Q: What does ωB97M-V//ωB97X-D3(BJ) give for gaseous Zr(NMe2)3(SMe) (name: tris(dimethylamido)(methanethiolato)zirconium)?
A: The N 2p AO contribution to the ionized MO (vertical ionization) is 49 %, the S 3p AO contribution to the ionized MO (vertical ionization) is 30 %, the H 1s AO contribution to the ionized MO (vertical ionization) is 13 %, the Zr 4d AO contribution to the ionized MO (vertical ionization) is 4 % and the r_rms (ionized orbital, vertical ionization) is 2.3 angstrom.

Task: estimate the ωB97M-V//ωB97X-D3(BJ) result for gaseous ScCl2(NMe2) (name: dichloro(dimethylamido)scandium).
Answer: N 2p AO contribution to the ionized MO (vertical ionization) 66 %, H 1s AO contribution to the ionized MO (vertical ionization) 17 %, Sc 3d AO contribution to the ionized MO (vertical ionization) 10 % and r_rms (ionized orbital, vertical ionization) 1.5 angstrom